Calculated properties

| crystal | symmetry | case | theory | result |
|---|---|---|---|---|
| Ta2WMo | Immm | (010) surface, 4.6 Å film | GGA-PBEsol | E_vac − EF 4.75 eV |
| HfTi3O8 | C2/m | - | SevenNet-l3i5+D3(BJ) (machine-learned potential) | ΔEf -3.17 eV per atom |